Simulation summary

formula & space group & theory & ρ [g/cm^3] & energy relative to the most stable decomposition products [meV per atom] & atomisation energy per atom [eV per atom] \\
\hline
BeTiBO$_4$ & Pnma & r²SCAN & 3.81 & 170 & 6.47 \\
AgPbF3 & Pnma & r2SCAN+rVV10 & 7.29 & 87 & 3.72 \\